Computed values

Compound & System & Functional & Remark & Vertical transition level relative to the a-La2O3 valence band maximum, q = +2 → +1 [eV] & Vertical transition level relative to the a-La2O3 valence band maximum, q = +1 → +2 [eV] & Mass-weighted structural difference between the equilibrium geometries in charge states +2 and +1 [amu^½ Å] \\
\hline
oxygen vacancy near the a-La2O3/a-SiO2 interface & 4.0 Å from interface 2 in a-La2O3, coordinated by 4 La & hybrid DFT (HSE06) & one site in one model; a metastable level; the glass itself may hold the carrier; the defect moves or rebonds away from this site; not converged with the cell's size; a lower structure may be missing; this method missed its lab check; includes rebonding & 4.69 & 2.14 & 25.5 \\